Computed values

cubic Sc₄Al₃Ru intermetallic (#229) was studied in PET-OMat-S (machine-learned potential), where its transverse sound velocity vt of the polycrystalline aggregate equals 3.779 km s⁻¹ and its Debye temperature from elastic wave velocities equals 472.2 K. trigonal Mg₃Se₅TeZn₃ (#157) was studied in PET-OMat-S+D3(BJ) (machine-learned potential), where its transverse sound velocity vt of the polycrystalline aggregate equals 2.061 km s⁻¹ and its Debye temperature from elastic wave velocities equals 235.0 K. Within SevenNet-l3i5 (machine-learned potential), rhombohedral AlIn₃O₆ (aluminum indium oxide) (#146) is found to have a transverse sound velocity vt of the polycrystalline aggregate of 3.319 km s⁻¹ and a Debye temperature from elastic wave velocities of 483.4 K. Within PET-OMat-S (machine-learned potential), triclinic CdMg₇S₆Se₄Zn₂ (#1) is found to have a transverse sound velocity vt of the polycrystalline aggregate of 2.495 km s⁻¹ and a Debye temperature from elastic wave velocities of 288.1 K. orthorhombic TaNbV₄N₆ (tantalum niobium vanadium nitride) (#38) was studied in PET-OMAD-S (machine-learned potential), where its transverse sound velocity vt of the polycrystalline aggregate equals 4.681 km s⁻¹ and its Debye temperature from elastic wave velocities equals 742.0 K. rhombohedral Y₃GaO₆ (yttrium gallium oxide) (#146) was studied in DFT-PBEsol, where its transverse sound velocity vt of the polycrystalline aggregate equals 3.320 km s⁻¹ and its Debye temperature from elastic wave velocities equals 471.6 K. tetragonal LaY₃Al₈ intermetallic (#115) was studied in PET-OMAD-S (machine-learned potential), where its transverse sound velocity vt of the polycrystalline aggregate equals 3.428 km s⁻¹ and its Debye temperature from elastic wave velocities equals 414.2 K. Within DFT-PBEsol, tetragonal Hf₄I₂MgN₆Zn (#139) is found to have a transverse sound velocity vt of the polycrystalline aggregate of 2.585 km s⁻¹ and a Debye temperature from elastic wave velocities of 350.4 K.